compound	theory	remark	activation barrier from reactants adsorbed at infinite separation [eV]
conversion of adsorbed NH2 and adsorbed oxygen into adsorbed NH and adsorbed OH on Mo(321)	r2SCAN+rVV10//rev-vdW-DF2	the same calculation in rev-vdW-DF2 missed its lab check	1.16
the reaction Ru(Cp)* + H* → Ru* + CpH* on Ru(10-15)	r2SCAN+rVV10//rev-vdW-DF2	the same calculation in rev-vdW-DF2 missed its lab check; the saddle is only one stage's, and another may be higher; the barrier may be far too high, as the path may not begin at the reactant's lowest pose; DFT didn't follow the whole path	1.75